Y3PdAl3Si2, (10-10)-oriented slab, about 12 Å thick (on the ordered crystal's own axes), with Gd for the outermost Y / DFT (PBEsol) / average nearest-neighbour interatomic distance 2.710 Å / vertical distance between the top and bottom atoms 10.87 Å / nearest-neighbor distance between a substituted site and the rest of the film 2.875 Å
Y2Ni6B, (111) film, about 9 Å thick (on the ordered crystal's own axes), with Dy for the outermost Y / DFT (PBEsol) / average nearest-neighbour interatomic distance 2.146 Å / vertical distance between the top and bottom atoms 7.280 Å / nearest-neighbor distance between a substituted site and the rest of the film 2.772 Å
CaF2-type uranium dinitride, (111) surface, 18.1 Å film / hybrid DFT (HSE06) / average nearest-neighbour interatomic distance 2.255 Å / slab thickness d between the centres of the outermost atoms 16.52 Å / shortest interatomic contact 2.250 Å
rhombohedral Mg4PdAu2 (R-3m), (0001) surface, 21.9 Å film / DFT (r2SCAN) / average nearest-neighbour interatomic distance 2.749 Å / slab thickness d between the centres of the outermost atoms 20.10 Å / shortest interatomic contact 2.741 Å
tetragonal Al2MoO6 (P42/mnm), (001) surface, 4.3 Å film / hybrid DFT (HSE06) / average nearest-neighbour interatomic distance 1.804 Å / slab thickness d between the centres of the outermost atoms 2.742 Å / shortest interatomic contact 1.775 Å
Sr2SiO4 (Fddd), (001) surface, 6.4 Å film / hybrid DFT (HSE06) / average nearest-neighbour interatomic distance 1.861 Å / slab thickness d between the centres of the outermost atoms 4.763 Å / shortest interatomic contact 1.630 Å
ScRhAu2 (I-4m2), (100) surface, 8.1 Å film / DFT (r2SCAN) / average nearest-neighbour interatomic distance 2.729 Å / slab thickness d between the centres of the outermost atoms 6.332 Å / shortest interatomic contact 2.669 Å
monoclinic BaScTe3 (C2/m), (110) surface, 11.0 Å film / DFT (PBEsol) / average nearest-neighbour interatomic distance 2.918 Å / slab thickness d between the centres of the outermost atoms 9.090 Å / shortest interatomic contact 2.765 Å